DFT results

## Cu2Au2In (C2/m)
DFT-r2SCAN results
field gradient Vzz (Cu): 1.55 ×10²¹ V/m²
field gradient's asymmetry (Cu): 0.57
quadrupole coupling size (Cu): 8.22 MHz
highest NQR line (Cu): 4.33 MHz
field gradient Vzz (In): 4.83 ×10²¹ V/m²
field gradient's asymmetry (In): 0.34

## Cr2TiO8 (C2/c)
r2SCAN+rVV10 results
formation energy: -2.07 eV per atom

## palladium silver boride Pd4AgB (Immm)
DFT-r2SCAN results
absorption of a small sphere in water (400 to 700 nm): 19 μm²/μm³
absorption of a small sphere in water (700 to 1350 nm): 4.4 μm²/μm³

## potassium manganese fluoride K2Mn3F8 (C2/m)
r2SCAN+U shifted to the HSE06 gap results
onset of direct absorption at 1 per μm: 5.90 eV
computed onset above band gap: 1.56 eV
onset of direct absorption at 10 per μm: 8.50 eV
direct absorption at 589 nm: 0.00 per μm
efficiency of an ideal solar cell 0.5 μm thick by direct absorption: 0.0 %